First-principles data

r²SCAN+rVV10 predicts that the neutral point defect Va_{Y} in YRbGeSe3 in P21/m, monoclinic (at the Y-rich extreme) has a formation energy before relaxation of 8.94 eV.